{"compound": "a-Si3N4 with 4.3 NH2/nm² and 4.3 NH/nm²", "system": "surface N atom (bonded to 3 Si; 3.6 Å below the adsorbate-free surface's top heavy atom) beside reacted MeSO3H (split into CH3O3S (on Si) and H (on N)), at a coverage of 0.86/nm²", "method": "r²SCAN+rVV10", "remark": "one small patch, and a learned potential made the glass; the surface is metastable, as it has a lower form; other products may be lower", "shortest N–Si bond length [Å]": 1.74, "longest N–Si bond [Å]": 1.81}
{"compound": "a-Al2O3 (7.2 F/nm²)", "system": "N atom (bonded to 3 Si, and to Al of the surface) of intact adsorbed trisilylamine, at a coverage of 0.90/nm²", "method": "r²SCAN+rVV10", "remark": "one small patch, and a learned potential made the glass; the surface is metastable, as it has a lower form", "shortest N–Si bond length [Å]": 1.81, "longest N–Si bond [Å]": 1.83, "adsorbate–surface N–Al bond length [Å]": 2.05, "z coordinate relative to the highest non-hydrogen atom of the slab without adsorbate [Å]": 0.4}